With r²SCAN+rVV10 and r²SCAN, we obtain for ordered Cd₀.₅Zn₀.₅Te [R3m] an electron Fröhlich coupling constant of 0.279, an electron-polaron binding energy Eb of 6.3 meV, an electron polaron effective mass of 0.11 m₀, a hole polaron coupling constant (Froehlich alpha) of 0.587, a hole polaron binding energy of 13 meV and a hole effective mass including the polaron correction of 0.49 m₀.
With r²SCAN+rVV10 and r²SCAN, we obtain for HfTl₂Se₃ [P2₁/m] an electron Fröhlich coupling constant of 1.65, an electron-polaron binding energy Eb of 31 meV, an electron polaron effective mass of 0.90 m₀, a hole polaron coupling constant (Froehlich alpha) of 1.17, a hole polaron binding energy of 23 meV and a hole effective mass including the polaron correction of 0.41 m₀.
Calculations on Al₅Bi₃O₁₂ [Ia3̄d] with r2SCAN yield an electron Fröhlich coupling constant of 4.74, an electron-polaron binding energy Eb of 287 meV, an electron polaron effective mass of 7.9 m₀, a hole polaron coupling constant (Froehlich alpha) of 3.63, a hole polaron binding energy of 216 meV and a hole effective mass including the polaron correction of 3.0 m₀.
Calculations on V₂TiBaO₈ [C2/m] with r2SCAN yield an electron Fröhlich coupling constant of 3.26, an electron-polaron binding energy Eb of 233 meV, an electron polaron effective mass of 2.7 m₀, a hole polaron coupling constant (Froehlich alpha) of 4.94, a hole polaron binding energy of 368 meV and a mean longitudinal optical phonon energy of 70 meV.